According to an optimally tuned hybrid (PBE-based), KLiTe in #129 has an optimally tuned short-range exact-exchange fraction of 46.5 % and a spread of the Wannier function used for tuning of 2.93 Å².
According to DFT-r2SCAN, Na4Ru(NO2)6·H2O in #15 has a calculated minimum direct energy gap of 2.59 eV.
According to DFT-r2SCAN, Mg in #194 has a total magnetic moment per atom of 0.00 Bohr magnetons per atom.
At the r²SCAN+rVV10 level, Yb2Th3 in #164 shows an E_f of 0.03 eV/atom.
At the DFT-r2SCAN level, CaGe in #63 shows a density of 3.81 g cm⁻³, an E_coh per atom of 3.74 eV/atom and a total density of states (TDOS) at EF of 0.346 per eV per atom.
At the VASP (PBE, k-mesh) level, NV⁻ in 3C-SiC at (−1, −1, −1)% strain shows a zero-phonon line energy of 0.9780 eV, a Huang–Rhys parameter S of 1.31 and a linear Stark dipole along the z axis of 0.564 D.
According to VASP (mBJ), 0.92 µm of GaP, doped to 1e15 cm⁻³ has an electrical breakdown voltage of 50.4 V, a drift velocity of electrons at breakdown of 0.663 10⁷ cm/s and an electric field at αp = 10⁴ cm⁻¹ of 0.505 MV/cm.
At the DFT-PBE level, KAg2Si2(100) in #139 shows an E_surf of 0.47 J/m².
Measurements on Cu2MnAl (Fm-3m) find a band gap of 0 eV (Heusler, metallic, no gap). At the DFT-r2SCAN level, L21 Cu2MnAl shows a calculated band gap Eg of 0.00 eV.
According to DFT-r2SCAN, Os2TiSi in Fm-3m has an E_f of -0.70 eV/atom.
At the DFT-r2SCAN level, Hf2CoCu in #225 shows an atomic volume of 16.3 A^3/atom.
According to DFT-r2SCAN, LaThN2 in I41/amd has a density of 9.27 g cm⁻³, an E_coh per atom of 6.53 eV/atom and a total density of states (TDOS) at EF of 0.307 per eV per atom.
According to DFT-r2SCAN, B33 ZrAl(010) has an E_vac − EF of 3.14 eV.
At the r²SCAN ΔSCF with a full core hole level, a surface of H3C–Si–O–Si(NH)–SH dimers shows a N 1s binding energy shift of -0.91 eV and a shift in 2p binding energy of the Si atom on the right of 1.76 eV.
At the r²SCAN+rVV10 level, Cs3Sn2Br9 in #156 shows a total magnetic moment per atom of 0.00 Bohr magnetons per atom.
According to DFT-PBE, SrNi2(311) in #227 (non-spin-polarized) has an E_surf of 0.82 J/m².
At the DFT-r2SCAN level, TlTi6S8 in #147 shows a density of 4.64 g cm⁻³, a decomposition energy ΔEd (compound minus competing phases) of 0 meV per atom, an E_coh per atom of 5.14 eV/atom and a total density of states (TDOS) at EF of 0.40 per eV per atom.
According to DFT-HSE06, TlAl3P2Se2 in #119 has a calculated minimum direct energy gap of 2.45 eV.
At the DFT-r2SCAN level, ScZrF7 in P-421m shows a density of 3.55 g cm⁻³, a decomposition energy ΔEd (compound minus competing phases) of 63 meV per atom and an E_coh per atom of 5.84 eV/atom.
According to DFT-PBE, LaTh2(10-10) in #191 has an E_surf of 0.79 J/m².
At the r²SCAN with spin-orbit coupling level, Cu2Al2SeS3 in #5 shows a spin splitting at the top of the valence band with the r2SCAN meta-GGA of 1 meV, an αR (VBM, r2SCAN) of 0.04 eV Å, a r2SCAN spin splitting at the conduction band minimum of 0.000 meV, a Rashba parameter at the conduction band minimum (r2SCAN) of 0.03 eV Å and a r2SCAN VBM valley splitting of 0.000 meV.
As measured, HfSi2 (Cmcm) has a work function of 4.51 eV (298 K). According to DFT-r2SCAN, HfSi2(111) in #65 has an E_vac − EF of 4.14 eV.
According to VASP (PBEsol with hybrid band edges), 10^17.55 cm⁻³ Zn-doped GaSe from growth at 800 °C and anion share 1 has a log10 of the hole concentration in cm⁻³ of 15.59, a log10 of the number of compensating elementary charges per cm³ of 16.86 and a chemical-potential supersaturation of -0.0565 eV.
According to r²SCAN, against HSE06's band edges, Al on Si's site in PbSiO3 in Pnma has a position of the defect's donor level below E_CBM of 4.55 eV, an acceptor ionisation energy (EA − EV) of 1.27 eV and a depth of the defect's deepest level from the nearer band edge of 1.27 eV.
At the DFT-r2SCAN level, SrCuC in C2/m shows a calculated band gap Eg of 0.00 eV.
At the r²SCAN+rVV10 level, the (100) surface of Nb3Rh in Pm-3n shows an E_surf of 2.95 J/m².
At the DFT-r2SCAN level, BiHg2F7 in #9 shows a calculated minimum direct energy gap of 3.32 eV.
At the DFT code (PBEsol) level, HfO2: polar orthorhombic HfO2 with 1 La, 1 O, 1 Y and 2 H added, and 2 Hf removed, in charge state −2, structure 0e8b1a shows an energy difference ΔE with respect to the starting configuration of -0.31 eV.
According to HSE06 trap levels in multiphonon rate equations with Poisson's equation, three-coordinated fluorine with a neighboring yttrium atom in a 2 nm HfO2 dielectric (1.15 nm SiO2 underlayer, +0.2 V dipole) has a log₁₀(ΔVth/mV) of -0.911.
At the DFT-PBE level, Th2Hg in #140 shows a total magnetic moment per atom of 0.00 Bohr magnetons per atom.
At the DFT-PBEsol level, Y3BiO4I4 in #25 shows an atomic volume of 23.8 A^3/atom.
At the DFT-r2SCAN level, Rb2ZrO3 in #193 shows a total magnetic moment per atom of 0.00 Bohr magnetons per atom.